Calculated properties

compound; space group; theory; result
B6 K3 Nb2 O18 Ta1; Pc; DFT-r2SCAN; "density 3.51 g/cm³; energy above competing phases 8 meV/atom; cohesive energy 6.44 eV/atom"
Cs1 Hg1 In1 Se3; C2/c; DFT-r2SCAN; "density 5.57 g/cm³; energy above competing phases -1 meV/atom; cohesive energy 2.72 eV/atom"
KSbO₃ (potassium metaantimonate); Cmcm; DFT-r2SCAN; "density 5.10 g/cm³; energy above competing phases 48 meV/atom; cohesive energy 4.12 eV/atom"
C2 Ga1 Hf4 Sn1; P6̄m2; DFT-PBEsol; "density 11.71 g/cm³; energy above competing phases 5 meV/atom; states at Fermi level 0.27 per eV per atom"
Nd7Mn9O28; Pm; r²SCAN+U; "density 6.31 g/cm³; energy above competing phases 33 meV/atom"
Ba2 Pt2 Zn1; I4/mmm; DFT-r2SCAN; "density 8.35 g/cm³; energy above competing phases 157 meV/atom; cohesive energy 4.02 eV/atom; states at Fermi level 0.38 per eV per atom"
C2 Ga1 Hf4 In1; P6̄m2; DFT-PBEsol; "density 11.56 g/cm³; energy above competing phases 8 meV/atom; states at Fermi level 0.26 per eV per atom"
Bi1 O4 Sc1; P4̄2₁m; r²SCAN+rVV10; "density 6.86 g/cm³; energy above competing phases 39 meV/atom; cohesive energy 5.21 eV/atom"